DFT results

## clean Ru(0001), C atom (in C13H17HfO; bonded to 3 C and Hf; one of 2 alike) of reacted Hf(MeCp)2Me(OMe) (split into C13H17HfO (on Ru) and CH3 (on Ru)), coverage 0.63 per nm²
PBEsol ΔSCF on r²SCAN+rVV10 geometries results
remark: not checked against measurements; other products may be lower
core-level C 1s binding-energy shift (relative to C bonded to 3 C and Hf in gaseous Hf(MeCp)2Me(OMe), after adding the adsorbate-free surface's work function): -0.16 eV

## hydroxylated monoclinic ZrO2(-111), with 4.5 bridging OH per nm², C atom (bonded to 2 H, C and Si) of intact adsorbed (3-aminopropyl)triethoxysilane, coverage 0.75 per nm²
PBEsol ΔSCF on r²SCAN+rVV10 geometries results
remark: not checked against measurements; a bond of the surface opens
core-level C 1s binding-energy shift (relative to C bonded to 2 H, C and Si in gaseous APTES): 0.29 eV

## amorphous HfO2 with 6.7 F per nm², C atom (bonded to 3 H and C) of intact adsorbed acetic acid, coverage 0.84 per nm²
HSE06 ΔSCF on r²SCAN+rVV10 geometries results
remark: not checked against measurements; one small patch, and a learned potential made the glass; the surface is metastable, as it has a lower form; at best metastable, as a reacted form is lower; a bond of the surface opens
C 1s binding energy minus that of C bonded to 3 H and C in gaseous AcOH: 0.04 eV

## OH-terminated α-cristobalite SiO2(101) bearing 4.9 single Si–OH groups per square nanometer, C atom (in C8H21N2Sn; bonded to 3 H and C; one of 3 alike) of the adsorbed product of the step O-H* + Sn(tBu)(NMe2)3 → O-Sn(tBu)(NMe2)2* + HNMe2, coverage 0.61 per nm²
r²SCAN ΔSCF on r²SCAN+rVV10 geometries results
remark: not checked against measurements; the product may have lower forms
core-level C 1s binding-energy shift (relative to C bonded to 3 H and C in gaseous Sn(tBu)(NMe2)3): 0.24 eV
initial-state part of the C 1s shift (relative to C bonded to 3 H and C in gaseous Sn(tBu)(NMe2)3): 0.86 eV
final-state (screening) part of the C 1s shift (relative to C bonded to 3 H and C in gaseous Sn(tBu)(NMe2)3): -0.62 eV

## SiO2 on 4H-SiC(0001) and (000-1), C atom (bonded to 4 Si at 1.91 to 1.94 Å; 3.1 Å from the defect's centre; 0.5 Å into the 4H-SiC from the interface at the C face (000-1) of 4H-SiC) at a C dangling bond (backed by three Si) with N in place of the C (charge 0; 0.9 Å into the 4H-SiC from the interface at the C face (000-1) of 4H-SiC) in a stack
PBEsol ΔSCF on HSE06 geometries results
remark: atoms' shifts narrowly missed their lab check; one small model of the interface
C 1s XPS peak shift toward higher binding energy relative to the mean line inside defect-free 4H-SiC: 0.65 eV
C 1s core-level shift in the initial-state approximation, relative to the average for atoms inside the 4H-SiC in the absence of the defect: 0.57 eV
screening term in ΔEB(C 1s), with the mean line inside the defect-free 4H-SiC taken as zero: 0.08 eV

## bare rutile TiO2(110), C atom (in C5H7O2; bonded to H and 2 C) of reacted acetylacetone (enol) (split into C5H7O2 (on Ti) and H (on O)), coverage 0.87 per nm²
r²SCAN ΔSCF on r²SCAN+rVV10 geometries results
remark: not checked against measurements; other products may be lower
ΔBE(C 1s) vs. C bonded to H and 2 C in Hacac(g): -0.07 eV
initial-state part of the C 1s shift (relative to C bonded to H and 2 C in gaseous Hacac): 1.49 eV
final-state (screening) part of the C 1s shift (relative to C bonded to H and 2 C in gaseous Hacac): -1.56 eV

## OH/H-terminated Si(100)-(2×1) (one of each per dimer, all OH on the same side of the dimer row), C atom (in a molecule with no bond to the surface; bonded to 3 H and N; one of 6 alike) of intact adsorbed HfCp(NMe2)3, coverage 0.85 per nm²
PBEsol ΔSCF on r²SCAN+rVV10 geometries results
remark: not checked against measurements; the surface is metastable, as it has a lower form
C 1s core-level shift relative to C bonded to 3 H and one N in gas-phase CpHf(NMe2)3: -0.39 eV

## clean Ir(111), C atom (in CH2O; bonded to 2 H and O, and to Ir of the surface) of the adsorbed product of the step OMe* → H2C=O* + H* (earlier: OMe is adsorbed alone), coverage 0.98 per nm²
r²SCAN ΔSCF on r²SCAN+rVV10 geometries results
remark: not checked against measurements; the product may have lower forms
core-level C 1s binding-energy shift (relative to C bonded to 3 H and O in gaseous MeOH, after adding the adsorbate-free surface's work function): -2.62 eV
initial-state part of the C 1s shift (relative to C bonded to 3 H and O in gaseous MeOH, after adding the adsorbate-free surface's work function): 1.41 eV
final-state (screening) part of the C 1s shift (relative to C bonded to 3 H and O in gaseous MeOH, after adding the adsorbate-free surface's work function): -4.03 eV

## β-Si3N4(0001) with 6.0 NH2 and 6.0 NH per nm², C atom (in C12H30HfN3; bonded to 2 H, N and C; one of 6 alike) of the adsorbed product of the step N-H* + Hf(NEt2)4 → N-Hf(NEt2)3* + HNEt2, coverage 0.67 per nm²
r²SCAN ΔSCF on r²SCAN+rVV10 geometries results
remark: not checked against measurements; the product may have lower forms
core-level C 1s binding-energy shift (relative to C bonded to 2 H, N and C in gaseous Hf(NEt2)4, a mean over 8 such atoms): -1.26 eV
initial-state part of the C 1s shift (relative to C bonded to 2 H, N and C in gaseous Hf(NEt2)4, a mean over 8 such atoms): -0.46 eV
final-state (screening) part of the C 1s shift (relative to C bonded to 2 H, N and C in gaseous Hf(NEt2)4, a mean over 8 such atoms): -0.80 eV

## 4H-SiC, complex formed by an As atom occupying a Si lattice site and a F atom occupying a C lattice site, 4H polytype, charge +2, on the C site with 4 Si at 1.89 Å and the Si site with 4 C at 1.89 to 1.90 Å, atom: C with 3 Si at 1.88 to 1.89 Å and 1 As at 1.98 Å, 2.0 Å from the defect
r²SCAN ΔSCF results
remark: such values missed their lab check
ΔEB(C 1s) relative to the same site in the perfect lattice: 1.00 eV
C 1s core-level shift with respect to the site-averaged pristine bulk value: 0.98 eV
C 1s initial-state CLS vs. the equivalent site in defect-free bulk: 1.22 eV
final-state contribution to the C 1s core-level shift relative to the same site in the perfect crystal: -0.22 eV

## bare alpha-Al2O3 (1-102), C atom (bonded to H, N and C; one of 2 alike) of intact adsorbed pyridine, coverage 0.82 per nm²
PBEsol ΔSCF on r²SCAN+rVV10 geometries results
remark: not checked against measurements; less sure, as electrons probably drifted into a level that the hole pulls down
C 1s XPS binding-energy shift relative to C bonded to H, N and C in gaseous C5H5N: 0.20 eV

## C (space group Fd-3m), Tc on C's site, charge -1, atom: C with 3 C at 1.50 Å and 1 Tc at 1.82 Å, 1.8 Å from the defect
r²SCAN ΔSCF results
remark: such values missed their lab check; one k-point can split like atoms by about 0.3 eV
change in carbon 1s binding energy from its perfect-crystal value: -2.79 eV
initial-state component of the carbon 1s XPS chemical shift, referenced to the defect-free host: -2.59 eV
final-state contribution to the C 1s core-level shift relative to the perfect crystal: -0.20 eV

## clean MgO(100) surface, C atom (in CH3; bonded to 3 H, and to Mg of the surface) of the adsorbed product of the step AlMe3 → AlMe2* + Me*, coverage 0.71 per nm²
HSE06 ΔSCF on r²SCAN+rVV10 geometries results
remark: not checked against measurements; the product may have lower forms
C 1s core-level shift (CLS) referenced to C coordinated by 3 H and Al in the free AlMe3 molecule: -3.64 eV